According to HSE06 + spin-orbit coupling, free holes in LaScGe2O7 (C2) has a thermoelectric power (TEP) at 600 K with doping of 1e+18 per cubic centimetre of 765 μV K⁻¹, a thermoelectric power (TEP) at 600 K with doping of 1e+19 per cubic centimetre of 567 μV K⁻¹, a thermoelectric power (TEP) at 600 K with doping of 1e+20 per cubic centimetre of 369 μV K⁻¹ and a thermoelectric power (TEP) at 600 K with doping of 1e+21 per cubic centimetre of 178 μV K⁻¹.

According to r²SCAN + spin-orbit coupling, CdZn3Se4 (P-4m2) has a σ/τ (undoped, 900 K) of 0.00050 ×10¹⁸ per Ω m s.